DFT results

compound, space group, system, theory, calculated E_gap [eV]
rhombohedral AlZn3, "R-3m, rhombohedral", -3% (0001) biaxial strain, LDA, 0.00
tetragonal rubidium tetrafluoromanganate(II) (Rb2MnF4), "I4/mmm, tetragonal", -, r2SCAN+rVV10, 3.03